First-principles data

According to r2SCAN, a neutral K vacancy in KTaO3 (Pm-3m) (40-atom cell) has an average outward displacement of the defect's nearest neighbors of 0.028 Å and a maximum atomic displacement in the host lattice of 0.028 Å. At the SevenNet-l3i5 (machine-learned potential) level, a neutral Ni interstitial in Ni (I4/mmm) (under +1.5% of biaxial strain in the (001) plane, 27-atom cell, from the pure elements) shows a ΔE<sub>f</sub> of 4.57 eV. According to PBE, tellurium-site bismuth in orthorhombic CdHg<sub>3</sub>Se<sub>2</sub>Te<sub>2</sub> (Cmm2) (site fraction 1/8) has a lattice parameter along the a axis of 9.096 Å, a b of 9.097 Å, a lattice parameter c of 6.521 Å, a mean distance between the dopant and its 4 nearest neighbours of 2.862 Å and a change in cell volume per atom of 0.371 %. According to SevenNet-0+D3(BJ) (machine-learned potential), neutral antisite sulfur on the bismuth sublattice (next to 3 S) in sulphotsumoite (Bi<sub>3</sub>Te<sub>2</sub>S) (relative to the pure elements, supercell of 36 atoms) has a ΔE<sub>f</sub> of 1.24 eV. According to HSE06@PBE, the (11-20) face of rhombohedral zinc silicon nitride (ZnSiN<sub>2</sub>) (R3m) (d<sub>slab</sub> = 9.3 Å) has a calculated smallest valence-to-conduction band gap at the same k-point of 2.479 eV. At the PBEsol level, the (110) tetragonal WGeSi surface (I4mm) (d<sub>slab</sub> = 6.9 Å) shows a workfunction of 4.40 eV. At the PW91 level, tetragonal GeSi<sub>5</sub>N<sub>8</sub> (I-4) shows a calculated largest energy gap near the Fermi level of 3.482 eV and a calculated occupied-unoccupied gap of 3.482 eV. As measured, GaP (F-43m) has an electron affinity of 4 eV (300 K). At the HSE06@PBE level, the (11-20) surface of wurtzite GaP (P63mc) (7.8 Å film) shows an electron affinity χ of 3.54 eV.